{"formula": "CoCp(CO)2 adsorbed on Co/Si-terminated CoSi(100) precovered with 20.5 Co per nm²", "case": "slab cell with a surface area of 1.56 nm²", "xc": "RPBE//rev-vdW-DF2", "remark": "the same calculation in rev-vdW-DF2 missed its lab check on clean surfaces; may include the slab's own magnetism; a pose with a barely broken bond is lower; an adsorbed state may be short-lived; it may split as it lands", "adsorption energy ΔE_ads (exothermic negative) [eV]": -0.75}
{"formula": "Cl replacing Al at the coincidence interface between Al3Sc(111) and Ti(0001)", "case": "one solute atom per 0.87 nm², with Ti strained -1.6% and -1.6% to fit a 1:4 surface-cell match at 0° rotation", "xc": "DFT-r2SCAN", "remark": "not checked against measurements; an idealized interface, with no sites tried inside the Ti", "impurity segregation energy at the most favourable site with respect to a substitutional lattice site in bulk Al3Sc (negative = exothermic) [eV]": -1.30}
{"formula": "a-InGaZnO (In:Ga:Zn = 3:1:2)", "case": "Zn atom (neighbours O at 1.97, 1.99, 2.00 and 2.25 Å; H at 1.75 Å; nearest metal Zn at 2.89 Å; 1.75 Å from the defect) at interstitial H (charge 0; as H on metal; nearest metals Zn at 1.7 Å, Zn at 1.9 Å, In at 2.7 Å, Ga at 3.1 Å and In at 3.3 Å)", "xc": "HSE06 on r2SCAN geometries", "remark": "a learned potential made the glass; the structure isn't a minimum in HSE06; this form is never the stable one in HSE06", "s-orbital spin population in the atom's PAW sphere [electrons]": -0.004, "l = 1 projected spin population in the atom's PAW augmentation sphere [electrons]": 0.010, "spin-up minus spin-down d occupation in the atom's PAW sphere [electrons]": 0.047}
{"formula": "gaseous B(NH3)", "case": "name: ammineboron", "xc": "ωB97M-V//ωB97X-D3(BJ)", "remark": "not checked against measurements; the neutral has a lower form", "vertical ionization potential [eV]": 5.84, "ionization energy (adiabatic) [eV]": 5.77, "adiabatic electron affinity (optimised anion fragmented but still loosely held together) [eV]": 3.75}